second intermediate in the aqueous oxidation of the In-As bond of In(OH)2(H2O)-AsH2 (a cluster model of InAs) by H2O2 with H3O⁺, 3 further explicit waters, etchant at 1 mol/L, its parts already together, multistep oxidation; at this point: with the bond whole and a new group other than water on the metal after the oxidant has split by ωB97M-V/SMD//B3LYP-D4 → Wiberg index of the scissile In–As bond to the leaving group 0.49, IAO charge on the central In atom 1.47 e, IAO partial charge of the leaving arsenic atom 0.76 e
second transition state for In–As bond cleavage in InCl2(H2O)-AsH2 (InAs cluster model) by H3PO4 in aqueous solution, 3 further explicit waters, etchant at 1 mol/L, a path on which the metal first binds the new group; at this point: 2 H transfers by ωB97M-V/SMD//B3LYP-D4 → Wiberg index of the scissile In–As bond to the leaving group 0.72, IAO charge on the central In atom 1.13 e, IAO partial charge of the leaving arsenic atom 0.03 e
intermediate (INT) along the aqueous-phase pathway for In–As bond breaking by the OH⁻ anion in the In(OH)2(H2O)-AsH2 cluster model of InAs, 2 further explicit waters, etchant at 1 mol/L, hydrolysis; at this point: with the bond broken and no new group other than water on the metal by ωB97M-V/SMD//B3LYP-D4 → Wiberg index of the scissile In–As bond to the leaving group 0.06, IAO charge on the central In atom 1.57 e, IAO partial charge of the leaving arsenic atom -0.65 e
first saddle point on the aqueous acid-hydrolysis path with H3O⁺ for In-As bond cleavage in the InAs model cluster In(OH)2(H2O)-AsH2, 4 further explicit waters, etchant at 1 mol/L, hydrolysis; at this point: 3 H transfers by ωB97M-V/SMD//B3LYP-D4 → Wiberg index of the scissile In–As bond to the leaving group 0.77, IAO charge on the central In atom 1.40 e, IAO partial charge of the leaving arsenic atom 0.06 e